With PBE, we obtain for Co2Cu(110) (I4/mmm) (slab thickness = 3.6 Å) a work function Φ of 4.7 eV.